Crystal  Space group  Functional  Theoretical band gap [eV]  measured
27R-CSi  -  PW91  2.04  CSi (4H, P63mc): band gap 3.23 eV (300 K)
trigonal Al2N3Y  P-3m1  HSEsol  1.62  -